## Li3VO4·6H2O (space group R3), electrons in the conduction band
HSE06 with spin–orbit coupling results
remark: The electrons are so heavy that they may hop rather than move in bands, which the calculation assumes
Seebeck coefficient at 900 K (doping 1e+18 per cm³): -830 μV/K
Seebeck coefficient at 900 K (doping 1e+19 per cm³): -631 μV/K
Seebeck coefficient at 900 K (doping 1e+20 per cm³): -432 μV/K
Seebeck coefficient at 900 K (doping 1e+21 per cm³): -230 μV/K

## SrBiBS4 (space group C2/m), electrons in the conduction band
HSE06 with spin–orbit coupling results
Seebeck coefficient at 900 K (doping 1e+18 per cm³): -723 μV/K
Seebeck coefficient at 900 K (doping 1e+19 per cm³): -525 μV/K
Seebeck coefficient at 900 K (doping 1e+20 per cm³): -327 μV/K
Seebeck coefficient at 900 K (doping 1e+21 per cm³): -136 μV/K